Calculations on manganese telluride in P3̄m1, no. 164 with r²SCAN+rVV10 yield a net moment of 0.00 μB per atom.
With r2SCAN meta-GGA, we obtain for Cr₃Al₂C in P4₁32, no. 213 a net moment of 0.35 μB per atom.
Calculations on FePd₂ in Cmmm, no. 65 with r2SCAN meta-GGA yield a net moment of 1.30 μB per atom.
With r2SCAN meta-GGA, we obtain for Ti₅FePd₁₄ in P4/m, no. 83 a net moment of 0.06 μB per atom.
With r2SCAN meta-GGA, we obtain for MnFeGe2 in Pmm2 (remark: the magnetic order is undecided) a net moment of 0.00 μB per atom.
Calculations on GaTi₂TaO₈ in Pc, no. 7 with r²SCANh yield a net moment of 0.00 μB per atom.
Calculations on TmCrGe in P6̄2m, no. 189 with r2SCAN meta-GGA (remark: 4f moments left out) yield a net moment of 0.00 μB per atom.
With r2SCAN meta-GGA, we obtain for V₂RuSi₆ in Fddd, no. 70 a net moment of 0.00 μB per atom.
Calculations on LaBi₂ScO₆ in P1̄, no. 2 with r²SCAN+rVV10 yield a net moment of 0.00 μB per atom.
Calculations on SrCuCrF₆ in P2₁2₁2₁, no. 19 with r²SCAN+U (remark: the magnetic order is undecided) yield a net moment of 0.33 μB per atom.
Calculations on W₉C in Pmn2₁, no. 31 with r2SCAN meta-GGA yield a net moment of 0.00 μB per atom.
With r²SCAN+U, we obtain for FeSiP₃O₁₁ in R3̄c, no. 167 a net moment of 0.00 μB per atom.
With r²SCAN+rVV10, we obtain for NiCoTe₃ in P3̄1m, no. 162 (remark: the magnetic order is undecided) a net moment of 0.00 μB per atom.
Calculations on Cu₃Zn₂O₅ in P4₂/mmc, no. 131 with r2SCAN meta-GGA yield a net moment of 0.00 μB per atom.
Calculations on Ti₄VTe₄ in I4/m, no. 87 with r²SCAN+rVV10 yield a net moment of 0.00 μB per atom.
Calculations on Cr5O12 in R-3c with r²SCAN+U yield a net moment of 0.00 μB per atom.
Calculations on Sc₄N in P2/m, no. 10 with r2SCAN meta-GGA yield a net moment of 0.00 μB per atom.
Calculations on CaZr₅C₃ in P3̄, no. 147 with r2SCAN meta-GGA (remark: the magnetic order is undecided) yield a net moment of 0.02 μB per atom.
With r2SCAN meta-GGA, we obtain for Ba₃SrMg₂Ir₂O₁₂ in Pn3̄m, no. 224 (remark: the magnetic order is undecided) a net moment of 0.00 μB per atom.
Calculations on InSi2Sb in P21 with r²SCAN+rVV10 yield a net moment of 0.00 μB per atom.
With r2SCAN meta-GGA, we obtain for NbRuIn₂Sn₃ in P4₂/mcm, no. 132 (remark: the magnetic order is undecided) a net moment of 0.05 μB per atom.
Calculations on AlMo₃O₆ in R32, no. 155 with r2SCAN meta-GGA yield a net moment of 0.00 μB per atom.
Calculations on Nb₄Si₃ in Cmcm, no. 63 with r2SCAN meta-GGA yield a net moment of 0.00 μB per atom.
With r2SCAN meta-GGA, we obtain for Nb3Pd4C3 in P3 a net moment of 0.00 μB per atom.